Compound; Space group; Theory; Bulk modulus [GPa]
BaCdTl; P63/mmc; DFT (r2SCAN); 28